Computed values

When Gd on the In site in bixbyite In2O3 in #206 (C2-symmetric In site, neutral) is calculated with r²SCAN, the distance of the gadolinium atom from its nominal lattice position is 0.00 angstrom.